Calculated properties

According to rev-vdW-DF2, the W_n cluster (n = 3) adsorbed on a 1T-phase HfS2 monolayer (lowest form found, unreacted with the surface) (remark: the same calculation in r2SCAN+rVV10 missed its lab check; rests on an intact structure that is metastable against reacting with the surface) has a binding energy per atom against isolated adatoms (positive if bound) of 0.26 eV, an energy to detach one atom as an isolated adatom of 1.43 eV, an energy per atom relative to the bulk metal of 3.37 eV and a binding energy per atom against free atoms (positive if bound) of 5.36 eV.

According to HSE06 on r2SCAN+rVV10 geometries, yttrium-doped ZrO2, monoclinic P21/c polymorph, 12.5% cation-site substitution, 3.12% of O sites vacant as compensation (stress-free, one quasi-random Zr28Y4O62 cell) (remark: not checked against measurements) has a calculated band gap (counting any defect levels) of 5.06 eV.

According to RPBE//rev-vdW-DF2, Ta(CH3)Cl2 adsorbate on TaSi2(10-12), Si-terminated (remark: the same calculation in rev-vdW-DF2 missed its lab check; the surface itself rearranges) has a formation energy (against Ta(s), CH4(g), HCl(g) and H2(g)) of -1.49 eV.

According to PBEsol on rescaled r2SCAN geometries, an unsupported Ø 1.18 nm nanowire with [111] axial orientation, made of AlPt [P213] (64 atoms per repeat, as Al32Pt32, 300 K, current along the wire) (remark: not checked against measurements; the k-mesh may miscount a channel) has a ballistic conductance (Fermi level shifted by -0.2 eV) of 2.84 G₀, a ballistic conductance (Fermi level shifted by -0.1 eV) of 3.07 G₀, a ballistic conductance (Fermi level shifted by +0.1 eV) of 2.63 G₀ and a ballistic conductance (Fermi level shifted by +0.2 eV) of 2.59 G₀.

According to harmonic transition-state theory on rev-vdW-DF2, SiHF3(a) → SiHF2(a) + F(a) on the Ir(211) facet (remark: this method missed its lab check on barriers; it probably has a faster way to split; DFT didn't follow the whole path) has a log10 of the forward rate constant in s⁻¹ (200 °C) of 4.0, a log10 of the forward rate constant in s⁻¹ (300 °C) of 5.4, a log10 of the forward rate constant in s⁻¹ (400 °C) of 6.3, a log10 of the backward rate constant in s⁻¹ (300 °C, per site at unit coverages) of 5.2 and a log10 of the reaction probability per collision from the gas (300 °C) of -7.7.

According to r2SCAN-D4//ωB97X-D3(BJ), the gas-phase dissociative electron attachment e⁻ + Nb(NtBu)(NEt2)3 → Nb(NtBu)(NEt2)2⁻ + NEt2 (remark: not checked against measurements) has a thermochemical threshold energy at 0 K of 2.99 eV.

At the rev-vdW-DF2 level, B2* on γ-TiAl(110) with Al termination shows a shortest bond from adsorbate B to surface Ti of 2.18 Å, a shortest bond from adsorbate B to surface Al of 2.21 Å and a B-B bond length within the adsorbate of 1.69 Å.

At the LAK on r2SCAN geometries level, an O atom (bonded to 3 Ga; 3.40 Å from the defect) at interstitial H (charge -1; as H on metal; nearest metals Ga at 1.5 Å, Ga at 2.9 Å, Ga at 2.9 Å, Ga at 3.0 Å and Ga at 3.3 Å) in amorphous-phase Ga2O3 (remark: such values missed their lab check; a learned potential made the glass; usually not the lowest form at this charge) shows a quadrupole coupling C_Q of ¹⁷O of 5.52 MHz.

At the one-shot HSE06 on r2SCAN+rVV10 orbitals and geometries level, a free-standing (101) film of 8 cation layers cut from polar orthorhombic (Pca21) ZrO2 (polar axis c, with 1 × (3 O replaced by 2 N) on each face per 37 Å² cell, faces named by its polarization as cut) (remark: not checked against measurements; the film left that phase as it relaxed, and what it became depends on the search) shows an excess energy per surface area (mean of both faces, relative to the crystal and free NH3 and H2O at 0 K) of 3.362 J/m², an energy relative to the bulk monoclinic (P21/c) phase and free NH3 and H2O at 0 K of 1035.0 meV per cation and an energy change from the bare film (per 3 O replaced by 2 N, taking up NH3 and giving off H2O, negative if favorable) of 3.661 eV.

At the LAK on r2SCAN geometries level, an O atom (bonded to 2 In and 2 Zn; 3.03 Å from the defect) at an O vacancy holding one H (charge -1; as H on metal; the missing O was bonded to 3 In and 1 Ga; nearest metals Ga at 2.3 Å, In at 2.3 Å, In at 2.4 Å, In at 2.5 Å and Zn at 3.1 Å) in amorphous In-Ga-Zn-O (In:Ga:Zn = 1:2:1) (remark: such values missed their lab check; a learned potential made the glass; it may ionize in a larger cell; metals trap two of the electrons, and in HSE06 such forms are almost never as stable as charge +1; includes a lasting rearrangement of the glass) shows a quadrupole coupling C_Q of ¹⁷O of 1.98 MHz.

At the LAK + Boltzmann transport with a constant mean free path level, L12 InZr3 (r2SCAN structure) (remark: the same calculation in r2SCAN missed its lab check) shows an apparent carrier density from the size of the mean Hall coefficient at 295 K of 1.69 ×10²² cm⁻³ and a Hall mobility at 295 K per nm of mean free path of 2.48 cm²/(V s).

According to BEEF-vdW on rescaled rev-vdW-DF2 geometries, subsurface interstitial C under the Si-terminated CoSi2(111) surface (2.0 C atoms/nm², most stable site up to 2.58 Å deep) (remark: the same calculation in rev-vdW-DF2 missed its lab check on pure metals; the thin clean slab is slightly more stable with its upper planes slid) has an absorption energy (C taken from gaseous CH4 minus 2 H2, negative if exothermic) of 3.03 eV and an energy relative to C on the surface of -0.24 eV.

At the CCSD(T)//ωB97X-D3(BJ) level, the gas-phase ion-pair formation e⁻ + RuOBr2 → RuOBr⁺ + Br⁻ + e⁻ (remark: not checked against measurements; some of this molecule's thresholds have a large triples correction; a ground state's spin is unsure; spin-contaminated) shows a thermochemical threshold energy at 0 K of 8.69 eV.

At the HSE06 hybrid DFT level, a C dangling bond (backed by three Si, a C adatom over a second-layer C) with N in place of the C near the interface of SiO2 on the polar faces of 4H-SiC (0.4 Å into the amorphous SiO2 from interface 1, the Si face, (0001), of 4H-SiC against SiO2) (remark: one site in one model; one charge is only metastable; includes a wider rearrangement of the stack; this method missed its lab check) shows a transition level above valence band of 4H-SiC (-1/-2) of 3.22 eV.

According to harmonic transition-state theory on optB88-vdW//rev-vdW-DF2, CH3NCH2* → CH3NCH* + H* on Hf/N-terminated HfN(100) (remark: the same calculation in rev-vdW-DF2 missed its lab check on barriers; the program warned about an electronic state) has a log10 of the forward rate constant in s⁻¹ (200 °C) of 6.6, a log10 of the forward rate constant in s⁻¹ (300 °C) of 7.7, a log10 of the forward rate constant in s⁻¹ (400 °C) of 8.5, a log10 of the backward rate constant in s⁻¹ (300 °C, per site at unit coverages) of 7.5 and a log10 of the reaction probability per collision from the gas (300 °C) of 0.0.

According to LC-ωPBE-D3(BJ)/SMD//B3LYP-D4, attack by H2O2, with retention of its O–O bond, that ruptures the Mo–O bond of a MoO2(OH)-OMoO2OH cluster representing MoO3 in aqueous medium (3 further explicit waters, etchant at 1 mol/L, a path on which the metal first binds the new group) (remark: this method missed its lab check; no saddle was found, so a constrained structure stands in for it; includes the metal's uptake of water; the metal may hold too few waters; forms with a further bridge, which can be much lower, were left out) has a Gibbs energy of the first transition state relative to the separated reactants (Mo-O forms, 25 °C) of 27.3 kJ/mol.

At the LAK + Landauer transport level, the fcc Cu(111) / 2 atomic planes of bcc Ta(110) / fcc Cu(111) junction (listed from the bottom up, matched at 14:10:14 surface cells, strained by up to 2.1%, each crystal's close-packed rows turned from the last one's by 9° then 9°, the two leads twinned) (remark: the same calculation in r2SCAN missed its lab check on sharp joins of pure metals; an idealized interface) shows a specific resistance of 1.90 fΩ m², a mean electron reflection probability of 68.0 % and a Landauer conductance per area of 0.3579 ×10¹⁵ S/m².

At the ωB97M-V with measured sublimation enthalpies level, the reaction Ru(acac)3(g) + 3/2 SiH(CH3)3(g) → Ru(s) + 3/2 SiH3OC(CH3)(CHC(CH3)(O))(g) + 21/4 C2H4(g) + 3/2 CO2(g) (acac: acetylacetonate) (remark: this method missed its lab check) shows a reaction enthalpy at 298 K of 4.18 eV.

According to RPBE//rev-vdW-DF2, the reaction Mo(acac)3(g) + 3/4 NH3(g) → Mo(s) + 3 CH3CHO(g) + 21/8 C2H4(g) + 3/4 HCN(g) + 3 CO(g) (acac: acetylacetonate) (remark: this method missed its lab check, putting depositions too far uphill) has an electronic reaction energy of 6.72 eV, a reaction free energy with each gas at 1 bar (200 °C) of -0.04 eV, a reaction free energy with each gas at 1 bar (300 °C) of -1.30 eV and a reaction free energy with each gas at 1 bar (400 °C) of -2.55 eV.

At the r2SCAN molecular dynamics level, the recoil ejection of H from the surface of Si(110), with one H on each top Si atom (kick along the outward normal to the H atom, which has 1 H-Si bond to the surface and is outermost, 1.25 nm² cell at 0 K) (remark: not checked against measurements) shows an outward kinetic energy left to the H once it has escaped (estimated after a recoil of 3.803 eV) of 0.12 eV and an outward kinetic energy left to the H once it has escaped (estimated after a recoil of 5.187 eV) of 1.57 eV.

According to transition-state theory on r2SCAN+rVV10, the reaction O-H* + Mo(NMe2)4 → O-Mo(NMe2)3* + HNMe2 (with further changes of bonds; Mo(NMe2)4 = tetrakis(dimethylamido)molybdenum) on non-crystalline Ta2O5 with 4.7 surface OH groups per square nanometer (1.27 nm² cell, gas at 10 Pa) (remark: this method missed its lab check on sticking probabilities; a spin crossing wasn't calculated; one patch of a glass that a learned potential made; the path was followed in a higher electronic state; the slab has a lower form; with estimated vibrations) has a Arrhenius activation energy of the reaction from the adsorbed state (250 °C) of 1.00 eV, a log10 of the prefactor of the reaction from the adsorbed state in s⁻¹ (250 °C) of 19.1, a log10 of the rate constant of the reaction from the adsorbed state in s⁻¹ (250 °C) of 9.5 and a log10 of the reaction probability per collision (250 °C) of -0.1.

At the r2SCAN+rVV10//rev-vdW-DF2 level, the dissociation of adsorbed Al(CH3) into adsorbed Al and CH3 on the W(110) surface (remark: the same calculation in rev-vdW-DF2 missed its lab check; no saddle, as the path falls straight to the products) shows an energy of the proposed path's top above the adsorbed reactant of 0.68 eV.

According to r2SCAN-D4/SMD//B3LYP-D4, the aqueous cleavage of the Ge-S bond of GeH2(OH)-SGeH3 (a cluster model of GeS2) by HBr (3 further explicit waters, etchant at 1 mol/L, its parts already together, direct path with no adduct) (remark: this method missed its lab check; the change with temperature is unreliable) has a log10 of the Eyring rate per bond in s⁻¹ (80 °C, 1 mol/L of preassociated etchant) of 1.7.

At the DFT (PBEsol) level, Ni on Ta's site next to a vacancy of Ta in Ta [Im-3m] (in the lowest form on its migration path) (remark: this method missed its lab check) shows a relaxation volume of -15.3 Å³.

At the LAK + Landauer transport level, the Σ41 (443)[1-10] symmetric tilt grain boundary in CsCl-type RhAl (remark: the same calculation in r2SCAN missed its lab check on pure metals' clean boundaries; a lower structure may exist; may not be converged) shows a specific resistance of 4.17 fΩ m², a mean electron reflection probability of 62.9 % and a Landauer conductance per area of 0.1509 ×10¹⁵ S/m².

According to r2SCAN+rVV10//rev-vdW-DF2, the reaction 1/2 [CoCl2]2(g) + H2(g) → Co(s) + 2 HCl(g) (remark: this method missed its lab check, putting depositions too far uphill) has an electronic reaction energy of -0.20 eV, a reaction free energy with each gas at 1 bar (200 °C) of -0.38 eV, a reaction free energy with each gas at 1 bar (300 °C) of -0.43 eV and a reaction free energy with each gas at 1 bar (400 °C) of -0.46 eV.

According to r2SCAN+rVV10, tetragonal (P42/nmc) ZrO2 with Y on 3.12% of the cation sites and Ta on 3.12% of the cation sites (stress-free, one quasi-random Zr30YTaO64 cell) has an effective coordination number of Y of 7.7, a mean bond length of Y of 2.297 Å, an effective coordination number of Zr of 6.7, a mean bond length of Zr of 2.155 Å, an effective coordination number of Ta of 4.4 and a mean bond length of Ta of 1.937 Å.

According to r2SCAN with semicore states, an O atom (bonded to 3 In and 1 Ga at 1.97 to 2.20 Å) in amorphous InGaZnO4 with a low mass density of 5.24 g cm⁻³ (defect-free, quenched sample 1) (remark: such values missed their lab check; a learned potential made the glass) has a quadrupole coupling C_Q of ¹⁷O of -3.14 MHz.

At the r2SCAN+rVV10 level, one HCl molecule in OSG (SiCOH) with one methyl group per three Si atoms (modeled as Si30C10O55H30) (at one cell's lowest site, centred 2.72 Å from the nearest atom of the undisturbed glass, closest contact H to O 1.79 Å, at rest) (remark: the glass is a bond-switching model) shows a harmonic wavenumber of the guest with the glass held still (highest mode) of 2570 cm-1, a harmonic wavenumber of the guest with the glass held still (2nd highest mode) of 540 cm-1, a harmonic wavenumber of the guest with the glass held still (3rd highest mode) of 460 cm-1, a harmonic wavenumber of the guest with the glass held still (4th highest mode) of 110 cm-1, a harmonic wavenumber of the guest with the glass held still (5th highest mode) of 70 cm-1 and a harmonic wavenumber of the guest with the glass held still (6th highest mode) of 20 cm-1.

According to ωB97X-D3(BJ), gaseous AsCl2(NEt2)⁻ (doublet, anion of: dichloro(diethylamino)arsine) has a zero-point energy of 3.849 eV.

According to RPBE-D3//r2SCAN+rVV10, acetic acid adsorbed on bare monoclinic HfO2(-111) (coverage 0.76 per nm², reacted: split into C2H3O2 (on Hf) and H (on O), 1 O-H bond opened) (remark: other products may be lower) has a reactive adsorption energy from the gas (negative if exothermic) of -2.26 eV.

According to r2SCAN+rVV10, monoclinic (P21/c) ZrO2 where Y occupies 12.5% of the cation sites and F occupies 6.25% of the anion sites (stress-free, one quasi-random Zr28Y4O60F4 cell) has a density of 5.700 g/cm³ and an effective polar phonon frequency of 342 cm-1.